Calculated properties

a mean-field microkinetic model on r²SCAN+rVV10//rev-vdW-DF2 (worse than guessing on published processes) gives thermal ALD of Ni2Al3 on Al-terminated Ni2Al3(10-11) from Ni(EtCp)2, then Al(CH3)3, then H2 (doses: 10 Pa for 2 s then 100 Pa for 10 s then 100 Pa for 10 s, with 5 s purges) (remark: this model missed its lab check; the model has no sink for the precursor's carbon, so any that stays limits growth; no growth of Ni2Al3, with solid C favoured; that may be false, as this functional puts deposition too far uphill; the co-reactant alone keeps depositing its own metal) a net growth per cycle (GPC) of Al at 300 °C of 0.76 atoms/nm² and a net growth per cycle (GPC) of Ni at 300 °C of 0.00 atoms/nm².
r²SCAN on HSE06 geometries gives B on Si's site next to Ti on Si's site in β-Si3N4 (P63/m) (charge 0, spin 1/2, about Cs symmetry) a sum of B atomic spin populations of -0.01 electrons, a sum of N atomic spin populations of 1.03 electrons, a sum of Si atomic spin populations of 0.00 electrons and a sum of Ti atomic spin populations of -0.02 electrons.
CCSD(T)//ωB97X-D3(BJ) predicts that the gas-phase ligand exchange WH2Br3 + AlH3 → WH3Br2 + AlH2Br (remark: not checked against measurements; the saddle lies below the separated products; strong spin-orbit coupling is left out; its basis overbinds saddles with such heavy atoms, so the barrier is probably too low) has an activation enthalpy at 298 K relative to the separated reactants on the doublet surface of -108.1 kJ/mol.
r2SCAN gives C_O + H near the interface of amorphous HfO2 on amorphous InGaZnO4 (1.0 Å into the a-InGaZnO4 from interface 2) (remark: one site in one model; shallow levels aren't counted; the passivant doesn't stay bonded at the defect; includes a wider rearrangement of the stack) a stable charge state q at EF = EV (amorphous InGaZnO4) of 7 e and an equilibrium charge state at EF = EC in a-InGaZnO4 of 5 e.
HSE06-D3(BJ)//r²SCAN+rVV10 gives the reaction Al(CH3)2* + F* + CH4(g) → Al(CH3)3* + HF(g) at a top Al atom (originally bonded to 6 F) on alpha-AlF3 (01-12), 6-fold coordinated site (1.92 nm² surface cell) (remark: not checked against measurements) a ΔE_uptake of the ligand of 2.59 eV.
r2SCAN gives a Ga atom (with a share of the trapped electrons; neighbours O at 1.84, 1.90 and 1.96 Å; nearest metal Ga at 2.39 Å; 1.56 Å from the defect) at an O vacancy (charge 0; the missing O was bonded to 3 Ga; nearest metals Ga at 1.5 Å, Ga at 1.6 Å, Ga at 2.8 Å, Ga at 3.1 Å and Ga at 3.7 Å) in amorphous Ga-Zn mixed oxide with a molar Ga-to-Zn ratio of 5:1 (remark: not checked against measurements; a learned potential made the glass; with the core hole its sign may differ) a Ga 1s XPS binding energy shift (initial-state approximation) referenced to the mean of all Ga sites in the defect-free film of 0.19 eV and an initial-state Ga 1s core-level binding energy shift relative to the same atom in the defect-free structure of -0.05 eV.
r²SCAN+rVV10 gives a gain peak (mostly the O-H stretch of OH bonded to Hf and Si) in the infrared difference spectrum (after less before, reacting groups only, field normal to the surface, 20 cm-1 line width) of the step O-Hf(NEtMe)(OH)2* + H2O → O-Hf(OH)3* + HNEtMe (earlier: Hf(NEtMe)4 binds at O-H and loses NEtMe as HNEtMe, then H2O replaces the grafted group's NEtMe with OH, releasing HNEtMe (twice)) on SiO2(101) (α-cristobalite, 4.9 single silanols/nm²) (cell area 1.6 nm²) (remark: such values missed their lab check in r2SCAN+rVV10; the product may have lower forms) a harmonic frequency of 3691 cm-1.
r²SCAN with HSE06 band edges predicts that a substitutional Rh impurity at the In site in ordered In0.25Al0.75P (P-43m, #215) (chemically ordered alloy, growth conditions giving the lowest formation energy, Δμ(Rh) = -1.3 eV, Δμ(In) = -0.3 eV with respect to elemental Rh and In) (remark: the defect may not keep this charge in a larger cell; an unsure finite-size correction; not checked against measurements) has a defect formation energy at the valence band maximum (q = -3) of 9.48 eV.
rev-vdW-DF2 gives a WSe2 multilayer of 5 layers stacked AbA/CaC/BcB/CbC/BaB from the bottom up (anion positions in capital letters, lowest atomic plane first) (remark: not checked against measurements; sensitive to the choice of valence shells) an Eb per interface of 22.63 meV Å⁻².
optB86b-vdW on r²SCAN geometries gives Os diffusing by the vacancy mechanism in RuAl (Pm-3m, #221) (Ru-site substitutional–vacancy pair, vacancy also on the Ru site) (remark: not checked against measurements; activation energies built on it missed their lab check) an activation energy for migration in three dimensions of 2.47 eV and a highest saddle-point energy for solute jumps, relative to the most stable solute–vacancy pair of 2.47 eV.
r²SCAN+rVV10 on rescaled r²SCAN geometries gives the V_Si–H complex in Ti3SiC2 (P63/mmc, #194) (remark: not checked against measurements) a base-10 logarithm of the number of vacancies per host atom needed to bind half of the hydrogen atoms at 100 °C of -16.7, a base-10 logarithm of the number of vacancies per host atom needed to bind half of the hydrogen atoms at 400 °C of -9.3 and a base-10 logarithm of the number of vacancies per host atom needed to bind half of the hydrogen atoms at 800 °C of -5.9.
PBEsol predicts that substitutional Al at the Ta site in an amorphous SiO2 stack between TaN(001) electrodes with 4.0 extra O/nm² (interface #1, 2.1 Å from the electrode's outermost atomic layer, first shell of 5 N and 1 O, 8.0×10¹³/cm²) (remark: one site in one model; the defect moves or rebonds away from this site; includes another atom's leaving its site) has a net Bader charge of the Al atom of 2.51 e.
HSE06 gives a substitutional Sr impurity at the Si site in sinoite (Si2ON2) a minimum Sr–O interatomic distance in charge state 0 of 2.20 Å and an off-center displacement of Sr (charge state 0) of 2.07 Å.
LDA gives Pca2₁ HfO2 with 12.5% Gd on cation sites and 6.25% F on anion sites (no applied stress, random alloy modelled by one Hf28Gd4O60F4 SQS, single-domain, axis convention: 1 the longest axis, 3 parallel to P on the fluorite-referenced branch) (remark: not checked against measurements) an elastic stiffness constant C11 of 399 GPa, an elastic stiffness constant C22 of 388 GPa, an elastic stiffness constant C33 of 380 GPa, an elastic stiffness constant C23 of 141 GPa, an elastic stiffness constant C13 of 138 GPa and an elastic stiffness constant C12 of 164 GPa.
LAK on r²SCAN geometries gives an O atom (bonded to 1 In and 2 Ga at 1.80 to 2.46 Å) in amorphous In-Ga mixed oxide with a molar In-to-Ga ratio of 1:5 (non-defective cell, melt-quench realization 6) (remark: such values missed their lab check; a learned potential made the glass) a C_Q (e²qQ/h) of ¹⁷O of -4.47 MHz.
DD-RSH-CAM gives In on Al's site in rhombohedral LaAlO3 (R-3c) a ZPL of the conduction-band-to-defect transition (initial charge state +1) of 5.45 eV, a Franck–Condon relaxation energy on electron trapping by the +1 charge state of 1.34 eV, a mean energy of the phonons coupled to electron capture by a center of charge +1 of 63 meV, a lower bound on the Huang–Rhys factor S for electron capture in charge state +1 of 21.4, a classical energy barrier to non-radiative electron capture by the defect in charge state +1 of 3.15 eV and a luminescence band maximum for radiative capture of an electron by the defect with charge +1 of 4.11 eV.